Computed values

Nb5Au in Cmmm, (100) surface, 6.9 Å film | SevenNet-l3i5 (machine-learned potential) | surface energy γ 1.58 J/m²
AgCuAl in #11, (001) facet, slab thickness = 8.2 Å | SOGGA (remark: doubtful: it includes the strain energy of another functional's geometry) | surface energy γ 1.59 J/m²
Ga3AlSeTe5 in Cm, (010) surface, 4.1 Å film | GAM (remark: doubtful: it includes the strain energy of another functional's geometry) | surface energy γ 0.15 J/m²
Nb8Ru in I4/mmm, (101) surface, 6.1 Å film | WC (remark: doubtful: it includes the strain energy of another functional's geometry) | surface energy γ 2.95 J/m²
Ir2Rh3 in #11, (010) facet, slab thickness = 7.6 Å | WC (remark: doubtful: it includes the strain energy of another functional's geometry) | surface energy γ 3.05 J/m²
Ti6Ga2C in #225, (111) facet, slab thickness = 14.0 Å | PET-OMat-S (machine-learned potential) | surface energy γ 1.67 J/m²
BaAs2Te2Se6 in #2, (110) facet, slab thickness = 4.3 Å | vdW-DF-cx (remark: doubtful: it includes the strain energy of another functional's geometry) | surface energy γ 0.29 J/m²
Ge2STe in P21/m, (100) surface, 5.8 Å film | HSE (remark: doubtful: the cell's symmetry or starting geometry may have kept it from a lower structure) | surface energy γ 0.07 J/m²
Ti2FePt in #123, (110) facet, slab thickness = 4.0 Å | GGA-PBEsol | surface energy γ 2.21 J/m²
SrAuSbSe3 in P21/m, (010) surface, 4.0 Å film | rMS-RPBEl (remark: doubtful: it includes the strain energy of another functional's geometry) | surface energy γ 0.14 J/m²
Cu2HgGeSe2Te2 in Fmm2, (110) surface, 14.9 Å film | r2SCAN+SOC (remark: doubtful: it includes the strain energy of another functional's geometry) | surface energy γ 0.45 J/m²
ZnPbF6 in R-3, (10-10) surface, 4.6 Å film | GGA-PBEsol | surface energy γ 0.46 J/m²
Ca2CuO3 in #71, (100) facet, slab thickness = 4.8 Å | r²SCAN | surface energy γ 1.82 J/m²
Y2ScInN4 in Pmm2, (100) surface, 11.9 Å film | vdW-DF3-opt2 (remark: doubtful: it includes the strain energy of another functional's geometry) | surface energy γ 1.13 J/m²
Co4Ni in #87, (110) facet, slab thickness = 3.9 Å | r²SCAN (remark: doubtful: it includes the strain energy of another functional's geometry) | surface energy γ 2.73 J/m²
ZrNiGe in Pnma, (001) surface, 14.6 Å film | PET-OMAD-S (machine-learned potential) | surface energy γ 2.36 J/m²
BaPtAl2 in R3m, (11-20) surface, 4.4 Å film | rMS-RPBEl (remark: doubtful: it includes the strain energy of another functional's geometry) | surface energy γ 0.84 J/m²
WMoGe2 in P-6m2, (11-20) surface, 7.9 Å film | HSE (remark: doubtful: it includes the strain energy of another functional's geometry) | surface energy γ 2.27 J/m²
Fe2CoPtB2 in #42, (110) facet, slab thickness = 5.5 Å | GGA-PBEsol | surface energy γ 2.49 J/m²
Fe4CoPt3 in #139, (100) facet, slab thickness = 5.6 Å | GGA-PBEsol | surface energy γ 2.59 J/m²
MgCuP in #129, (001) facet, slab thickness = 6.1 Å | GGA-PBEsol | surface energy γ 0.84 J/m²
Au3Sn2Sb2 in #12, (110) facet, slab thickness = 8.1 Å | GGA-PBEsol | surface energy γ 0.59 J/m²
HgZn3SSe3 in #8, (010) facet, slab thickness = 4.0 Å | GGA-PBEsol | surface energy γ 0.29 J/m²
MgTi2C in #166, (11-20) facet, slab thickness = 9.2 Å | GGA-PBEsol | surface energy γ 2.30 J/m²